Calculated properties

crystal & space group & system & theory & remark & result \\
\hline
Ni3AgCu4 & Pmm2 & In substituting for Ag, 1 in 4 & GGA-PBEsol & - & average DOS within approximately ±0.4 eV of the Fermi level 0.910 states/eV per atom; net μ_spin per cell 0.000 μ_B; largest on-site spin moment 0.000 μ_B \\
Sc2PAs & P4/mmm & Sn substituting for As, 1 in 8 & r²SCAN+rVV10 & - & average DOS within approximately ±0.4 eV of the Fermi level 0.198 states/eV per atom \\
hafnium tantalum vanadium carbide Hf2Ta2V3C7 & R3m & N_C defect (site 5 of 7), with 14.3% nitrogen & optB86b-vdW & - & average DOS within approximately ±0.4 eV of the Fermi level 0.387 states/eV per atom \\
lanthanum yttrium selenide La4YSe5 & I4/mmm & Te_Se defect (next to 6 La), sublattice concentration 1/25 & HSE06 & - & average DOS within approximately ±0.4 eV of the Fermi level 0.435 states/eV per atom \\
Mo3NbS4Se4 & Pmm2 & - & GFN1-xTB (tight binding) & doubtful: it relaxed to a cell whose proportions differ from the given one's by over 8% & average DOS within approximately ±0.4 eV of the Fermi level 0.402 states/eV per atom \\
intermetallic V2FeGa & Ama2 & neutral vanadium antisite on the Fe site, 32 atoms/cell & GGA-PBEsol & - & average DOS within approximately ±0.4 eV of the Fermi level 0.796 states/eV per atom \\
intermetallic Mg3Ni2Ga & Fd-3m & Ge_Ga defect, sublattice concentration 1/4 & GGA-PBEsol & - & average DOS within approximately ±0.4 eV of the Fermi level 0.445 states/eV per atom \\
Sr2Pd3InGe4 & C222 & Al substituting for Ge (site 2 of 3), 1 in 12 & r²SCAN & - & average DOS within approximately ±0.4 eV of the Fermi level 0.402 states/eV per atom \\